Task: estimate the HSE06 ΔSCF result for a Si atom (bonded to 4 Si at 2.33 to 2.38 Å; 3.8 Å from the defect's centre; 8.5 Å into the Si from the interface) at a Si vacancy (charge -1; spin moment 1 μB; 6.7 Å into the Si from the interface) in a stack of Si(110) with an overlayer of SiO2 (remark: atoms' shifts narrowly missed their lab check; one small model of the interface; the mean of any spin-split line; the frozen core made Si's shifts 12% too large in test molecules).
Answer: core-level Si 2p binding-energy shift (relative to the same atom without the defect) -0.45 eV

Task: estimate the r2SCAN meta-GGA result for Ti at the Σ13 (431) symmetric tilt grain boundary about [-111] in fcc Cu (Γ = 1/0.98 atoms/nm²) (remark: not checked against measurements).
Answer: free-surface segregation energy from a substitutional site in bulk Cu (negative if bound) (solute left where the cleavage finds it) 0.09 eV